Crystal  Space group  observed  Functional  Remark  Result
spinel CuInS$_{4}$Sn  Imma, No. 74  -  Boltzmann equation in the hybrid HSE06  -  off-diagonal share of the lattice thermal conductivity at room temperature in an HSE06 BTE calculation 10.24 %; HSE06 Boltzmann-transport lattice thermal conductivity anisotropy (highest/lowest direction) at room temperature 1.50; κ$_{L}$ along the lowest-κ direction at room temperature (HSE06, BTE) 1.88 W/mK; mean relative phonon linewidth at room temperature (BTE, HSE06) 3.90 %; κ$_{l}$,avg (HSE06, T = 300 K) 2.42 W/mK
Ge$_{2}$Mg$_{6}$Si  Immm, No. 71  -  Boltzmann equation in the hybrid HSE06  -  off-diagonal share of the lattice thermal conductivity at room temperature in an HSE06 BTE calculation 4.89 %; HSE06 Boltzmann-transport lattice thermal conductivity anisotropy (highest/lowest direction) at room temperature 1.19; κ$_{L}$ along the lowest-κ direction at room temperature (HSE06, BTE) 5.67 W/mK; mode-averaged phonon linewidth normalized by frequency at room temperature with the HSE06 hybrid functional 1.3 %; HSE06-BTE ⟨κ$_{l}$⟩ at room temperature 6.28 W/mK
CuCo4GaSe8  F-43m  -  Boltzmann equation in the hybrid HSE06  -  off-diagonal share of the lattice thermal conductivity at room temperature in an HSE06 BTE calculation 1.73 %; HSE06 Boltzmann-transport lattice thermal conductivity anisotropy (highest/lowest direction) at room temperature 1.00; κ$_{L}$ along the lowest-κ direction at room temperature (HSE06, BTE) 13.77 W/mK; mode-averaged phonon linewidth normalized by frequency at room temperature with the HSE06 hybrid functional 0.7 %; κ$_{l}$,avg (HSE06, T = 300 K) 13.77 W/mK
Mg2GaSbN4  Pmn21  -  Boltzmann equation in the hybrid HSE06  -  off-diagonal share of the lattice thermal conductivity at room temperature in an HSE06 BTE calculation 0.32 %; HSE06 Boltzmann-transport lattice thermal conductivity anisotropy (highest/lowest direction) at room temperature 1.55; phonon thermal conductivity κ$_{ph}$ at room temperature in the direction of poorest heat conduction, calculated with HSE06 49.92 W/mK; mean relative phonon linewidth at room temperature (BTE, HSE06) 0.43 %; HSE06-BTE ⟨κ$_{l}$⟩ at room temperature 63.73 W/mK
TiSn3O8  Immm  -  Boltzmann equation in the hybrid HSE06  -  off-diagonal share of the lattice thermal conductivity at room temperature in an HSE06 BTE calculation 2.00 %; HSE06 Boltzmann-transport lattice thermal conductivity anisotropy (highest/lowest direction) at room temperature 1.50; phonon thermal conductivity κ$_{ph}$ at room temperature in the direction of poorest heat conduction, calculated with HSE06 17.3 W/mK; mean relative phonon linewidth at room temperature (BTE, HSE06) 1.40 %; HSE06-BTE ⟨κ$_{l}$⟩ at room temperature 20.95 W/mK
CuZn3InS5  P1  -  Boltzmann equation in the hybrid HSE06  -  off-diagonal share of the lattice thermal conductivity at room temperature in an HSE06 BTE calculation 1.94 %; HSE06 Boltzmann-transport lattice thermal conductivity anisotropy (highest/lowest direction) at room temperature 1.18; κ$_{L}$ along the lowest-κ direction at room temperature (HSE06, BTE) 10.70 W/mK; mean relative phonon linewidth at room temperature (BTE, HSE06) 2.34 %; HSE06-BTE ⟨κ$_{l}$⟩ at room temperature 11.51 W/mK; HSE06 mean lattice thermal conductivity κ$_{lat}$ at room temperature including boundary scattering in 20 nm grains 1.73 W/mK
barium scandium oxide (Ba$_{2}$Sc$_{2}$O$_{5}$)  Pbam, No. 55  -  Boltzmann equation in the hybrid HSE06  -  off-diagonal share of the lattice thermal conductivity at room temperature in an HSE06 BTE calculation 12.64 %; HSE06 Boltzmann-transport lattice thermal conductivity anisotropy (highest/lowest direction) at room temperature 1.24; κ$_{L}$ along the lowest-κ direction at room temperature (HSE06, BTE) 3.44 W/mK; mode-averaged phonon linewidth normalized by frequency at room temperature with the HSE06 hybrid functional 2.8 %; HSE06-BTE ⟨κ$_{l}$⟩ at room temperature 3.75 W/mK
AsCdGeP  I2$_{1}$2$_{1}$2$_{1}$, No. 24  -  Boltzmann equation in the hybrid HSE06  -  off-diagonal share of the lattice thermal conductivity at room temperature in an HSE06 BTE calculation 1.00 %; HSE06 Boltzmann-transport lattice thermal conductivity anisotropy (highest/lowest direction) at room temperature 1.10; κ$_{L}$ along the lowest-κ direction at room temperature (HSE06, BTE) 8.88 W/mK; mean relative phonon linewidth at room temperature (BTE, HSE06) 1.00 %; κ$_{l}$,avg (HSE06, T = 300 K) 9.37 W/mK
YS2  C2/m  -  Boltzmann equation in the hybrid HSE06  -  off-diagonal share of the lattice thermal conductivity at room temperature in an HSE06 BTE calculation 1.43 %; HSE06 Boltzmann-transport lattice thermal conductivity anisotropy (highest/lowest direction) at room temperature 1.26; κ$_{L}$ along the lowest-κ direction at room temperature (HSE06, BTE) 7.47 W/mK; mean relative phonon linewidth at room temperature (BTE, HSE06) 1.05 %; κ$_{l}$,avg (HSE06, T = 300 K) 8.24 W/mK
strontium zirconium oxide (Sr$_{4}$ZrO$_{6}$)  R-3c, No. 167  -  Boltzmann equation in the hybrid HSE06  -  off-diagonal share of the lattice thermal conductivity at room temperature in an HSE06 BTE calculation 21.06 %; κ$_{L}$,max/κ$_{L}$,min (HSE06, 300 K) 1.77; phonon thermal conductivity κ$_{ph}$ at room temperature in the direction of poorest heat conduction, calculated with HSE06 2.04 W/mK; mode-averaged phonon linewidth normalized by frequency at room temperature with the HSE06 hybrid functional 3.3 %; HSE06-BTE ⟨κ$_{l}$⟩ at room temperature 2.57 W/mK
cesium platinum carbide (Cs$_{2}$PtC$_{2}$)  P-3m1, No. 164  -  Boltzmann equation in the hybrid HSE06  -  off-diagonal share of the lattice thermal conductivity at room temperature in an HSE06 BTE calculation 2.27 %; HSE06 Boltzmann-transport lattice thermal conductivity anisotropy (highest/lowest direction) at room temperature 15.24; κ$_{L}$ along the lowest-κ direction at room temperature (HSE06, BTE) 1.02 W/mK; mean relative phonon linewidth at room temperature (BTE, HSE06) 2.84 %; κ$_{l}$,avg (HSE06, T = 300 K) 5.9 W/mK
AlSiP  R3m  -  Boltzmann equation in the hybrid HSE06  -  off-diagonal share of the lattice thermal conductivity at room temperature in an HSE06 BTE calculation 0.12 %; HSE06 Boltzmann-transport lattice thermal conductivity anisotropy (highest/lowest direction) at room temperature 1.30; κ$_{L}$ along the lowest-κ direction at room temperature (HSE06, BTE) 68.71 W/mK; mean relative phonon linewidth at room temperature (BTE, HSE06) 0.32 %; HSE06-BTE ⟨κ$_{l}$⟩ at room temperature 82.36 W/mK; HSE06 mean lattice thermal conductivity κ$_{lat}$ at room temperature including boundary scattering in 20 nm grains 11.84 W/mK
platinum tin telluride (PtSnTe)  P2$_{1}$3, No. 198  -  Boltzmann equation in the hybrid HSE06  -  off-diagonal share of the lattice thermal conductivity at room temperature in an HSE06 BTE calculation 0.76 %; HSE06 Boltzmann-transport lattice thermal conductivity anisotropy (highest/lowest direction) at room temperature 1.00; κ$_{L}$ along the lowest-κ direction at room temperature (HSE06, BTE) 11.82 W/mK; mean relative phonon linewidth at room temperature (BTE, HSE06) 0.32 %; κ$_{l}$,avg (HSE06, T = 300 K) 11.82 W/mK
Y2Te5  Cmcm  -  Boltzmann equation in the hybrid HSE06+D3  relaxed again to a volume 8% smaller than its try's  off-diagonal share of the lattice thermal conductivity at room temperature in an HSE06 BTE calculation 6.27 %; mean relative phonon linewidth at room temperature (BTE, HSE06) 1.33 %
magnesium zinc nitride (Mg$_{5}$ZnN$_{4}$)  Pmmn, No. 59  -  Boltzmann equation in the hybrid HSE06  -  off-diagonal share of the lattice thermal conductivity at room temperature in an HSE06 BTE calculation 9.13 %; HSE06 Boltzmann-transport lattice thermal conductivity anisotropy (highest/lowest direction) at room temperature 1.50; κ$_{L}$ along the lowest-κ direction at room temperature (HSE06, BTE) 5.35 W/mK; mean relative phonon linewidth at room temperature (BTE, HSE06) 2.43 %; HSE06-BTE ⟨κ$_{l}$⟩ at room temperature 7.01 W/mK; HSE06 mean lattice thermal conductivity κ$_{lat}$ at room temperature including boundary scattering in 20 nm grains 3.23 W/mK
AlSbTeZn  R3m, No. 160  -  Boltzmann equation in the hybrid HSE06  -  off-diagonal share of the lattice thermal conductivity at room temperature in an HSE06 BTE calculation 0.27 %; HSE06 Boltzmann-transport lattice thermal conductivity anisotropy (highest/lowest direction) at room temperature 1.12; κ$_{L}$ along the lowest-κ direction at room temperature (HSE06, BTE) 14.30 W/mK; mean relative phonon linewidth at room temperature (BTE, HSE06) 0.62 %; HSE06-BTE ⟨κ$_{l}$⟩ at room temperature 15.47 W/mK; HSE06 mean lattice thermal conductivity κ$_{lat}$ at room temperature including boundary scattering in 20 nm grains 3.28 W/mK
O$_{2}$SeY$_{2}$  P-3m1, No. 164  -  Boltzmann equation in the hybrid HSE06  -  off-diagonal share of the lattice thermal conductivity at room temperature in an HSE06 BTE calculation 0.95 %; HSE06 Boltzmann-transport lattice thermal conductivity anisotropy (highest/lowest direction) at room temperature 1.15; κ$_{L}$ along the lowest-κ direction at room temperature (HSE06, BTE) 12.86 W/mK; mode-averaged phonon linewidth normalized by frequency at room temperature with the HSE06 hybrid functional 1.2 %; HSE06-BTE ⟨κ$_{l}$⟩ at room temperature 14.12 W/mK
MgO  F-43m  MgO (cubic, Fm-3m): thermal conductivity = 36 W/(m K)  Boltzmann equation in the hybrid HSE06  -  off-diagonal share of the lattice thermal conductivity at room temperature in an HSE06 BTE calculation 1.00 %; HSE06 Boltzmann-transport lattice thermal conductivity anisotropy (highest/lowest direction) at room temperature 1.00; κ$_{L}$ along the lowest-κ direction at room temperature (HSE06, BTE) 122.92 W/mK; mean relative phonon linewidth at room temperature (BTE, HSE06) 0.40 %; κ$_{l}$,avg (HSE06, T = 300 K) 122.9 W/mK
lutetium hafnium oxide (Lu$_{4}$Hf$_{3}$O$_{12}$)  P-1, No. 2  -  Boltzmann equation in the hybrid HSE06  -  off-diagonal share of the lattice thermal conductivity at room temperature in an HSE06 BTE calculation 21.59 %; HSE06 Boltzmann-transport lattice thermal conductivity anisotropy (highest/lowest direction) at room temperature 1.40; κ$_{L}$ along the lowest-κ direction at room temperature (HSE06, BTE) 2.55 W/mK; mean relative phonon linewidth at room temperature (BTE, HSE06) 2.84 %; κ$_{l}$,avg (HSE06, T = 300 K) 3.02 W/mK
lead cadmium oxide (PbCd$_{2}$O$_{4}$)  Imma, No. 74  -  Boltzmann equation in the hybrid HSE06  -  off-diagonal share of the lattice thermal conductivity at room temperature in an HSE06 BTE calculation 3.00 %; HSE06 Boltzmann-transport lattice thermal conductivity anisotropy (highest/lowest direction) at room temperature 1.25; κ$_{L}$ along the lowest-κ direction at room temperature (HSE06, BTE) 8.51 W/mK; mean relative phonon linewidth at room temperature (BTE, HSE06) 2.30 %; HSE06-BTE ⟨κ$_{l}$⟩ at room temperature 9.43 W/mK; HSE06 mean lattice thermal conductivity κ$_{lat}$ at room temperature including boundary scattering in 20 nm grains 2.58 W/mK
Al4TiO8  C2/m  -  Boltzmann equation in the hybrid HSE06  -  off-diagonal share of the lattice thermal conductivity at room temperature in an HSE06 BTE calculation 3.59 %; HSE06 Boltzmann-transport lattice thermal conductivity anisotropy (highest/lowest direction) at room temperature 2.74; κ$_{L}$ along the lowest-κ direction at room temperature (HSE06, BTE) 11.22 W/mK; mean relative phonon linewidth at room temperature (BTE, HSE06) 1.31 %; κ$_{l}$,avg (HSE06, T = 300 K) 19.2 W/mK
BaCa2Si3O9  P-1  -  Boltzmann equation in the hybrid HSE06  -  off-diagonal share of the lattice thermal conductivity at room temperature in an HSE06 BTE calculation 19.76 %; HSE06 Boltzmann-transport lattice thermal conductivity anisotropy (highest/lowest direction) at room temperature 1.24; κ$_{L}$ along the lowest-κ direction at room temperature (HSE06, BTE) 1.83 W/mK; mode-averaged phonon linewidth normalized by frequency at room temperature with the HSE06 hybrid functional 2.3 %; HSE06-BTE ⟨κ$_{l}$⟩ at room temperature 2.03 W/mK
ZnMnTi2O6  R3  -  Boltzmann equation in the hybrid HSE06  -  off-diagonal share of the lattice thermal conductivity at room temperature in an HSE06 BTE calculation 11.34 %; mean relative phonon linewidth at room temperature (BTE, HSE06) 3.42 %
Ca$_{4}$N$_{4}$Si  P2$_{1}$/c, No. 14  -  Boltzmann equation in the hybrid HSE06  -  off-diagonal share of the lattice thermal conductivity at room temperature in an HSE06 BTE calculation 17.11 %; HSE06 Boltzmann-transport lattice thermal conductivity anisotropy (highest/lowest direction) at room temperature 1.49; κ$_{L}$ along the lowest-κ direction at room temperature (HSE06, BTE) 2.83 W/mK; mean relative phonon linewidth at room temperature (BTE, HSE06) 1.88 %; κ$_{l}$,avg (HSE06, T = 300 K) 3.36 W/mK